Computed values

- Pt2SnS6 in C2/m, S vacancy, site 4i at 0.33 0 0.9: DD-RSH-CAM (remark: further charges may be stable) (+2/+1) CTL above the VBM 0.01 eV, (+2/+1) CTL below the CBM 1.99 eV, (+1/0) CTL above the VBM 1.34 eV, donor ionization energy (+1/0) 0.66 eV, acceptor ionization energy (0/-1) 1.77 eV, (0/-1) CTL below the CBM 0.22 eV
- Nd<sub>10</sub>S<sub>19</sub> in P4<sub>2</sub>/n, F<sub>S</sub>, 8g site at (0.05, 0.15, 0.56): DFT-HSE06 (remark: 4f levels left out) (+1/0) CTL above the VBM 1.17 eV, donor ionization energy (+1/0) 0.02 eV
- ordered Hf<sub>0.75</sub>Zr<sub>0.25</sub>S<sub>2</sub> in R-3m, F<sub>S</sub>, Wyckoff position 18h (0.17, 0.83, 0.09): DFT-HSE06 (+1/0) CTL above the VBM 1.68 eV, donor ionization energy (+1/0) 0.02 eV
- scheelite-type ScVO<sub>4</sub>, Va<sub>Sc</sub>: r²SCAN with HSE06 band edges (-1/-3) CTL above the VBM 1.30 eV, (-1/-3) CTL below the CBM 2.68 eV
- Sr2CaP2 in Ibam, Ca vacancy: DFT-HSE06 (remark: further charges may be stable) (+4/+2) CTL above the VBM 0.11 eV, (+4/+2) CTL below the CBM 1.85 eV, (+2/0) CTL above the VBM 0.44 eV, (+2/0) CTL below the CBM 1.53 eV, (0/-2) CTL above the VBM 0.65 eV, (0/-2) CTL below the CBM 1.31 eV
- C<sub>2</sub>H<sub>10</sub>As<sub>2</sub>N<sub>2</sub>O<sub>4</sub> in C2/c, Cl<sub>O</sub>: DD-RSH-CAM (+1/0) CTL above the VBM 3.13 eV, donor ionization energy (+1/0) 3.49 eV, acceptor ionization energy (0/-1) 3.53 eV, (0/-1) CTL below the CBM 3.09 eV
- AlTaO4 in C2/m, Si on Al's site: r²SCAN with HSE06 band edges (remark: further charges may be stable) (+1/0) CTL above the VBM 4.97 eV, donor ionization energy (+1/0) 0.77 eV
- Cu3SbSe3 in Pnma, Te on Sb's site: r²SCAN with HSE06 band edges (remark: further charges may be stable) (+1/-1) CTL above the VBM 0.48 eV, (+1/-1) CTL below the CBM 0.84 eV
- Ba(NO<sub>3</sub>)Cl in Pnma, Y<sub>Ba</sub>: r²SCAN with HSE06 band edges (remark: further charges may be stable) (+1/-1) CTL above the VBM 3.61 eV, (+1/-1) CTL below the CBM 1.29 eV
- ordered Mg<sub>0.2</sub>Cd<sub>0.8</sub>Se in I-4, Nd<sub>Cd</sub>: DFT-HSE06 (remark: 4f levels left out) (+1/0) CTL above the VBM 1.92 eV, donor ionization energy (+1/0) 0.02 eV
- BeZnSi<sub>2</sub>As<sub>4</sub> in I-4, P<sub>Si</sub>, 2d position, fractional coordinates 0, 0.5, 0.75: DFT-HSE06 (+1/0) CTL above the VBM 1.49 eV, donor ionization energy (+1/0) 0.27 eV, acceptor ionization energy (0/-1) 1.76 eV, (0/-1) CTL below the CBM 0.00 eV
- ZnO in P6<sub>3</sub>mc, v<sub>O</sub>, Wyckoff site 2b, x = 1/3, y = 2/3, z = 0.29: DFT-HSE06 (remark: further charges may be stable) (+2/0) CTL above the VBM 1.49 eV, (+2/0) CTL below the CBM 0.95 eV
- Ag<sub>2</sub>Al<sub>2</sub>TeSe<sub>3</sub> in C2, v<sub>Se</sub>, on the 4c site with fractional coordinates (0.25, 0.27, 0.71): r²SCAN+rVV10 with HSE06 band edges (+2/0) CTL above the VBM 0.45 eV, (+2/0) CTL below the CBM 1.74 eV, acceptor ionization energy (0/-1) 1.80 eV, (0/-1) CTL below the CBM 0.39 eV
- Bi<sub>3</sub>SbTe<sub>6</sub> in P2<sub>1</sub>/m, v<sub>Te</sub>, 2e (0.75, 0.25, 0.22): DD-RSH-CAM (remark: further charges may be stable) (+2/0) CTL above the VBM 0.64 eV, (+2/0) CTL below the CBM 0.20 eV
- RbNbO<sub>3</sub> in P4mm, Ti<sub>Nb</sub>: DFT-HSE06 (remark: further charges may be stable) (+1/0) CTL above the VBM 0.01 eV, donor ionization energy (+1/0) 3.05 eV, acceptor ionization energy (0/-1) 0.47 eV, (0/-1) CTL below the CBM 2.59 eV
- Sc(TeO<sub>3</sub>)F in Pnna, Cl<sub>O</sub>, 8e (0.05, 0.16, 0.35): r²SCAN with HSE06 band edges (+1/0) CTL above the VBM 2.77 eV, donor ionization energy (+1/0) 1.82 eV, acceptor ionization energy (0/-1) 2.86 eV, (0/-1) CTL below the CBM 1.73 eV
- beta-Ga2O3 in C2/m, Ca on Ga's site next to Zn on Ga's site: DFT-r2SCAN (remark: the host may rearrange around Ca_Ga–Zn_Ga(+1)) (+1/0) CTL above the VBM -0.06 eV
- Ba(BF<sub>4</sub>)<sub>2</sub> in C2/m, K<sub>Ba</sub>: DFT-HSE06 (remark: further charges may be stable) acceptor ionization energy (0/-1) 0.86 eV, (0/-1) CTL below the CBM 9.77 eV
- ilmenite-type MgGeO<sub>3</sub>, Al<sub>Ge</sub>: DFT-HSE06 (remark: further charges may be stable) acceptor ionization energy (0/-1) 0.98 eV, (0/-1) CTL below the CBM 4.96 eV
- HgPbP<sub>14</sub> in Pnma, Se<sub>P</sub>, Wyckoff 8d, x = 0.14, y = 0.05, z = 0.14: DD-RSH-CAM (remark: further charges may be stable) (+1/-1) CTL above the VBM 1.57 eV, (+1/-1) CTL below the CBM 0.53 eV
- Ruddlesden-Popper Ba2SnO4 in I4/mmm, K on Ba's site: r²SCAN with HSE06 band edges (remark: further charges may be stable) acceptor ionization energy (0/-1) 0.88 eV, (0/-1) CTL below the CBM 3.49 eV
- Hg<sub>6</sub>Si<sub>2</sub>O<sub>7</sub> in C2/m, v<sub>O</sub>, 4i site at (0.19, 0, 0.88): r²SCAN with HSE06 band edges (remark: further charges may be stable) (+2/0) CTL above the VBM 0.79 eV, (+2/0) CTL below the CBM 1.57 eV, (0/-2) CTL above the VBM 2.17 eV, (0/-2) CTL below the CBM 0.19 eV
- AgNb3O8 in Ibam, Nb on Ag's site: DD-RSH-CAM (+4/+3) CTL above the VBM 2.66 eV, (+4/+3) CTL below the CBM 1.11 eV
- As2Se3 in Pnma, Br on Se's site, site 4c at 0.37 0.25 0.56: r²SCAN+rVV10 with HSE06 band edges (remark: The perfect crystal gains by a distortion that a defect or a carrier set off in another calculation, so it is probably unstable at 0 K, and these numbers are for the undistorted form) (+1/-1) CTL above the VBM 1.09 eV, (+1/-1) CTL below the CBM 0.19 eV
- m-HfO<sub>2</sub>, S<sub>O</sub>–Li<sub>i</sub> center: PBE0 (remark: some electrons of S_O–Li_i(0) may be the host's own; some electrons of S_O–Li_i(-1) may be the host's own; a level of S_O–Li_i may be missing) acceptor ionization energy (0/-1) 5.66 eV
- ordered CdSe<sub>0.5</sub>S<sub>0.5</sub> in P-4m2, In<sub>Cd</sub>: r²SCAN+rVV10 with HSE06 band edges (+1/0) CTL above the VBM 1.74 eV, donor ionization energy (+1/0) 0.02 eV
- wurtzite CdS in P63mc, S on Cd's site: DD-RSH-CAM (remark: further charges may be stable) (+3/+2) CTL above the VBM 0.07 eV, (+3/+2) CTL below the CBM 2.75 eV, (+2/+1) CTL above the VBM 0.79 eV, (+2/+1) CTL below the CBM 2.03 eV, (+1/0) CTL above the VBM 1.08 eV, donor ionization energy (+1/0) 1.74 eV
- SrZr<sub>4</sub>(AsO<sub>4</sub>)<sub>6</sub> in R-3, Al<sub>Zr</sub>, on the 6c site with fractional coordinates (0, 0, 0.15): r²SCAN with HSE06 band edges (remark: further charges may be stable) acceptor ionization energy (0/-1) 1.79 eV, (0/-1) CTL below the CBM 4.61 eV
- beta-Si<sub>3</sub>N<sub>4</sub>, C<sub>Si</sub>–Ge<sub>Si</sub> center: DFT-r2SCAN (remark: the host may rearrange around C_Si–Ge_Si(-4); some electrons of C_Si–Ge_Si(-4) may be the host's own; C_Si–Ge_Si(-4) may not be converged) (-2/-4) CTL above the VBM 4.43 eV
- CaGa<sub>2</sub>O<sub>4</sub> in Pna2<sub>1</sub>, H<sub>i</sub>: r²SCAN with HSE06 band edges (+1/-1) CTL above the VBM 4.17 eV, (+1/-1) CTL below the CBM 0.70 eV
- two-layer pseudowollastonite (CaSiO<sub>3</sub>), P<sub>Si</sub>, 4e (0, 0.84, 0.25): DD-RSH-CAM (+1/-1) CTL above the VBM 6.76 eV, (+1/-1) CTL below the CBM 2.15 eV
- 2H-WSe<sub>2</sub> in P6<sub>3</sub>/mmc, B<sub>W</sub>: r²SCAN+rVV10 with HSE06 band edges (remark: further charges may be stable) acceptor ionization energy (0/-1) 0.61 eV, (0/-1) CTL below the CBM 0.89 eV